Simulation summary

Ti10C9Bi (P3m1, #156) by r2SCAN meta-GGA => E_form -0.9 eV per atom
TlPbY15Ni15O56 (C2/m, #12) by r2SCAN+U => E_form -2.1 eV per atom
LiLu15Ti7MoO40 (P1, #1) by r2SCAN meta-GGA => E_form -3.5 eV per atom
Ir19Al17Si25 (Cm, #8) by r2SCAN meta-GGA => E_form -0.7 eV per atom
Hf4CN3 (Pm-3m) by r2SCAN meta-GGA => E_form -1.7 eV per atom
AuAlF8 (C2/m, #12) by r2SCAN+rVV10 => E_form -2.1 eV per atom
NaCuMgSnS4 (I-4, #82) by HSE06+D3 => E_form -0.9 eV per atom
Ta4VC5 (I4/m, #87) by r2SCAN meta-GGA => E_form -0.7 eV per atom
Y2Cd2(OH)6Cl3F (P21/m) by HSE06+D3 => E_form -1.9 eV per atom
BaMgZnSe3 (Cmcm, #63) by r2SCAN+rVV10 => E_form -1.6 eV per atom
Ba2Sr2Ca2H7Cl4F (Pccm, #49) by r2SCAN meta-GGA => E_form -1.7 eV per atom
Cu2TaS4 (I-42m, #121) by r2SCAN+D4 => E_form -0.6 eV per atom
LiCuO2 (C2/m, #12) by r2SCAN+U+rVV10 => E_form -1.2 eV per atom
ZrNb4O8 (P-6m2, #187) by r2SCAN meta-GGA => E_form -2.8 eV per atom
KHf3N4 (P63/mmc, #194) by r2SCAN+rVV10 => E_form -1.7 eV per atom
KBaSnNbO6 (F-43m, #216) by r2SCAN meta-GGA => E_form -2.6 eV per atom
Ta3Hg2C2 (R-3m, #166) by r2SCAN meta-GGA => E_form -0.4 eV per atom
ZnSc5Nb6O24 (P1) by r2SCAN meta-GGA => E_form -3.1 eV per atom
Co9Ge (Cmmm, #65) by r2SCAN meta-GGA => E_form 0.0 eV per atom
TlCuO2 (R-3m, #166) by r2SCAN meta-GGA => E_form -0.7 eV per atom
Y8AlSi2O16(AsO4) (P1, #1) by r2SCAN meta-GGA => E_form -3.5 eV per atom
adelite CaMg(AsO4)(OH) by r2SCAN meta-GGA => E_form -2.3 eV per atom
YAl3 (P63/mmc, #194) by r2SCAN meta-GGA => E_form -0.5 eV per atom
LiYMo6Se8 (P1, #1) by r2SCAN meta-GGA => E_form -0.9 eV per atom